Task: estimate the PBE+D3(BJ) result for Hg2AsI (P3m1).
Answer: cell volume per atom 29.8 Å^3/atom

Task: estimate the PBEsol result for WRuGeSi3 (P4mm).
Answer: cell volume per atom 13.6 Å^3/atom